Simulation summary

DyAuGe (P6₃mc), hole carriers; HSE06; highest power factor normalised by the relaxation time at 300 K 1.0 ×10¹⁰ W/(m K² s); highest power factor normalised by the relaxation time at 600 K 4.5 ×10¹⁰ W/(m K² s); highest power factor normalised by the relaxation time at 900 K 10 ×10¹⁰ W/(m K² s)
tungsten(VI) oxide (Cmcm), free carriers (electrons); HSE06 with spin–orbit coupling; highest power factor normalised by the relaxation time at 300 K 17 ×10¹⁰ W/(m K² s); highest power factor normalised by the relaxation time at 600 K 44 ×10¹⁰ W/(m K² s); highest power factor normalised by the relaxation time at 900 K 70 ×10¹⁰ W/(m K² s)
Ba3V2S8 (R-3m), electrons; r2SCAN with spin–orbit coupling (remark: The undoped crystal's own electrons and holes change the coefficient by 10 μV/K or more up to 10¹⁸ per cm³ at 900 K, and the second set's often at heavier doping and lower temperature too. Those values hang on the gap, and on giving electrons and holes the same relaxation time. r2SCAN usually makes a gap too narrow. HSE06 gives these bands a gap of 2.12 eV); highest power factor normalised by the relaxation time at 300 K 14 ×10¹⁰ W/(m K² s); highest power factor normalised by the relaxation time at 600 K 16 ×10¹⁰ W/(m K² s); highest power factor normalised by the relaxation time at 900 K 16 ×10¹⁰ W/(m K² s)
cubic K₂Sn₂O₃, free carriers (electrons); HSE06 with spin–orbit coupling; peak τ-scaled power factor σS²/τ at 300 K under the constraint abs(S) ≥ 100 μV K⁻¹ 5.5 ×10¹⁰ W/(m K² s)
Sr₂Zn₃O₅ (Immm), free carriers (electrons); r2SCAN with spin–orbit coupling (remark: The undoped crystal's own electrons and holes change the coefficient by 10 μV/K or more up to 10¹⁸ per cm³ at 900 K, and the second set's often at heavier doping and lower temperature too. Those values hang on the gap, and on giving electrons and holes the same relaxation time. r2SCAN usually makes a gap too narrow. HSE06 gives these bands a gap of 2.01 eV); highest power factor normalised by the relaxation time at 300 K 2.3 ×10¹⁰ W/(m K² s); highest power factor normalised by the relaxation time at 600 K 6.4 ×10¹⁰ W/(m K² s); highest power factor normalised by the relaxation time at 900 K 12 ×10¹⁰ W/(m K² s)
lithium monosilicide (I4₁/a), hole carriers; r2SCAN with spin–orbit coupling (remark: The undoped crystal's own electrons and holes change the coefficient by 10 μV/K or more up to 10¹⁹ per cm³ at 300 K, up to 10²⁰ at 600 K and up to 10²⁰ at 900 K, and the second set's often at heavier doping and lower temperature too. Those values, of which some even have their sign reversed, hang on the gap, and on giving electrons and holes the same relaxation time. r2SCAN usually makes a gap too narrow. HSE06 gives these bands a gap of 0.23 eV); peak τ-scaled power factor σS²/τ at 300 K under the constraint abs(S) ≥ 100 μV K⁻¹ 9.0 ×10¹⁰ W/(m K² s); peak τ-scaled power factor σS²/τ at 600 K under the constraint abs(S) ≥ 100 μV K⁻¹ 26 ×10¹⁰ W/(m K² s)
Ag₂ScInO₄ (P3̄m1), hole carriers; HSE06 with spin–orbit coupling; highest power factor normalised by the relaxation time at 300 K 37 ×10¹⁰ W/(m K² s); highest power factor normalised by the relaxation time at 600 K 65 ×10¹⁰ W/(m K² s); highest power factor normalised by the relaxation time at 900 K 85 ×10¹⁰ W/(m K² s)
MgCdTe2 (P-4m2), holes; r2SCAN with spin–orbit coupling; highest power factor normalised by the relaxation time at 300 K 7.2 ×10¹⁰ W/(m K² s); highest power factor normalised by the relaxation time at 600 K 21 ×10¹⁰ W/(m K² s); highest power factor normalised by the relaxation time at 900 K 40 ×10¹⁰ W/(m K² s)